Q: What does transition-state theory on ωB97M-V//r2SCAN+rVV10 give for the reaction SiH2Cl2(g) → SiH2Cl* + Cl* (dissociative adsorption; SiH2Cl goes to the Ge atom and Cl to the Si atom) at the two atoms of one dimer (bare Si and bare Ge) on H-terminated Si$_{0.75}$Ge$_{0.25}$(001)-(2×1) apart from the reaction site, pseudomorphically strained to Si (−1.0%) (2.36 nm² supercell) (remark: r2SCAN+rVV10 missed its lab check on barriers; a barrierless path may exist; one random arrangement of the alloy)?
A: The log₁₀ of the first-order rate constant for reaction from the adsorbed state, in s⁻¹, at 800 °C is 10.7 and the log₁₀ of the first-order rate constant for reaction from the adsorbed state, in s⁻¹, at 1000 °C is 10.8.

Q: What does r2SCAN give for an O atom (bonded to 3 In and 1 Ga; 3.01 Å from the defect) at an O vacancy holding one H (charge -1; as H on metal; the missing O was bonded to 2 In and 1 Ga; nearest metals Zn at 1.5 Å, In at 1.9 Å, Zn at 2.1 Å, Zn at 2.6 Å and Ga at 3.0 Å) in melt-quenched amorphous InGaZnO$_{4}$ (quench rate 270 K/ps) (remark: not checked against measurements; a learned potential made the glass; metals trap two of the electrons, and in HSE06 such forms are almost never as stable as charge +1; includes a lasting rearrangement of the glass; without the cell's charged background, about 0.2 eV higher per unit of positive charge; with the core hole its sign may differ)?
A: The O 1s XPS binding energy shift (initial-state approximation) referenced to the mean of all O sites in the defect-free film is 0.63 eV and the O 1s binding energy shift without final-state effects, relative to the same atom in the absence of the defect is 0.12 eV.

Task: estimate the PBE0-D3(BJ)//ωB97X-D3(BJ) result for the gas-phase dissociative ionization e⁻ + MoO(OMe) → MoO + OCH3⁺ (rearranged) + 2 e⁻ (remark: not checked against measurements).
Answer: 0 K thermochemical threshold energy 11.69 eV

Task: estimate the r2SCAN-D4/SMD//B3LYP-D4 result for the aqueous oxidation of the Si-H bond of Si(OSiH3)(SiH3)(OH)-H (a cluster model of silicon with oxygen) by H2O2 (3 further explicit waters, etchant at 1 mol/L, an alternative to the lowest path found, multistep oxidation) (remark: this method missed its lab check).
Answer: Gibbs free energy of activation ΔG‡ at 25 °C for the greatest climb from the reactants or any previously reached minimum 66.3 kJ/mol

Q: What does HSE06 ΔSCF on r2SCAN+rVV10 geometries give for an O atom (bonded to H and C, and to Al of the surface) of intact adsorbed MeOH on a-Al$_{2}$O$_{3}$ (7.2 OH/nm²) (adsorbate coverage of 0.90 per nm²) (remark: not checked against measurements; one small patch, and a learned potential made the glass; the surface is metastable, as it has a lower form)?
A: The O 1s BE shift from O bonded to H and C in methanol vapor is 0.82 eV.

Task: estimate the r2SCAN+rVV10 result for the reaction Cl* + H* → HCl(g) (recombinative desorption) at neighbouring atoms of two dimers in one row (Si-Cl and Si-H) on Si(001) 2×1 surface, H-terminated away from the reaction site, with one Ge atom immediately beneath the site (2.36 nm² supercell).
Answer: TS distance between the Cl and H atoms that become bonded 1.35 Å, TS bond length of the Si–H bond that is cleaved 2.19 Å, TS bond length of the Si–Cl bond that is cleaved 3.37 Å and lower bound on the size of the imaginary frequency along the reaction coordinate at the TS 107 1/cm

Task: estimate the LAK on r2SCAN geometries result for a Zn atom (bonded to 4 O at 1.89 to 2.08 Å) in amorphous In-Ga-Zn-O (In:Ga:Zn = 1:1:4) (pristine, quenched model 4) (remark: such values missed their lab check; a learned potential made the glass).
Answer: ⁶⁷Zn quadrupolar coupling constant C_Q -21.5 MHz

Q: What does PBEsol on HSE06 geometries give for $\mathrm{Cd_{Si}}$ in Si (silicon) (charge -1, spin 1/2, about Cs symmetry, nucleus: Si with 4 Si at 2.35 to 2.36 Å, 6.07 Å from the atom with the most spin, mean of 2 alike) (remark: sensitive to the k-mesh)?
A: The integrated spin magnetization in the atom's Voronoi volume is 0.026 electrons.

Task: estimate the r2SCAN on r2SCAN+rVV10 geometries result for a surface Ru atom (bonded to 2 H and 9 Ru, and to Al of the adsorbate; level with the adsorbate-free surface's top heavy atom; one of 2 alike) beside reacted AlMe2(OiPr) (split into C4H10AlO (on Ru) and CH4 (with H from the slab, with no bond to the surface)) on Ru(0001), with a full layer of H in fcc hollows (coverage 0.99 per nm²) (remark: other products may be lower).
Answer: Bader charge on Ru in the ground state -0.24 e and QTAIM charge of Ru in the presence of the core hole, including the hole's charge -0.49 e

Task: estimate the rev-vdW-DF2 result for an adlayer of TiCp on N/Ti-terminated TiN(100) (supercell area of 1.34 nm²) (remark: not checked against measurements; at best metastable in rev-vdW-DF2).
Answer: mean reaction energy per adsorbate for forming the adlayer from Ti(s), CH$_{4}$(g) and H$_{2}$(g), at 3.0 nm⁻² 4.41 eV and mean reaction energy per adsorbate for forming the adlayer from Ti(s), CH$_{4}$(g) and H$_{2}$(g), at 4.5 nm⁻² 4.68 eV

Task: estimate the PBEsol result for antipolar orthorhombic (Pbca) Hf0.5Zr0.5O2 with Al on 12.5% of the cation sites, Ce on 6.25% of the cation sites and compensating vacancies on 3.12% of the O sites (stress-free, one quasi-random Hf13Zr13Al4Ce2O62 cell) (remark: not checked against measurements).
Answer: relative energy with respect to the ferroelectric Pca2_1 phase 0.2 meV per formula unit

Task: estimate the B2GP-PLYP-D3(BJ)//ωB97X-D3(BJ) result for the gas-phase dissociative electron attachment e⁻ + Ni(OMe)2 → Ni(OMe) + OCH3⁻ (remark: not checked against measurements; spin-contaminated; an electronic state is unsure).
Answer: 0 K thermochemical threshold energy 2.50 eV